First-principles data

1. TaAu2Cu in P4/mmm: PBEsol formation enthalpy -0.1 eV/atom